| Formula | Space group | System | Theory | Remark | Result |
|---|---|---|---|---|---|
| CsRb₃Pt₂Bi₄ | Amm2 | - | PBE0 | - | calculated bandgap 1.48 eV |
| CsYbI₃ (001) surface | Pnma | 8.3 Å film | HSE12 | 4f levels left out | electron affinity 1.76 eV |
| Ga2AlN2As | P3m1 | Cd substituting for Al (3-fold site), 1 in 6 | HISS | - | DOS within ~0.4 eV of E_F 0.052 states/eV per atom |
| AgCu₂Ga₂ | P4/mbm | - | r2SCAN | - | cell parameter a 7.247 Å; length of lattice vector c 2.743 Å |
| Sc₄PtIn₃ | P4/mmm | - | HSE06 | - | calculated bandgap 0.00 eV |
| TaCo₆Si₆ (10-11) surface | P6/mmm | 10.9 Å film | HSE06 | - | DOS within ~0.2 eV of E_F 0.318 states/eV per atom |
| Pd₄AuCu | P4/mmm | - | r2SCAN | - | calculated bandgap 0.00 eV |
| Pb₃Ga₃Ge₂SbO₁₄ | P321 | Cu replacing Pb (CuPb), 1 in 6 | r2SCAN | - | cell parameter a 8.413 Å; length of lattice vector c 5.084 Å; ΔV/V (per-atom volumes) -1.036 % |
| W₂Fe₃Si (10-10) surface | P6₃/mmc | 8.1 Å film | HSE06 | doubtful: it includes the strain energy of another functional's geometry | surface energy γ 3.17 J m⁻² |
| Na5GaGe2 | P21/m | - | HISS | - | calculated direct gap E_g,dir 1.135 eV |
| AgBi₂S₃Cl (010) surface | P2₁/m | 4.0 Å film | HSE06@PBE | - | electron affinity 3.59 eV |
| Ti6Bi2N | P-3m1 | - | r²SCAN+D3(BJ) | - | DOS within ~0.4 eV of E_F 0.942 states/eV per atom |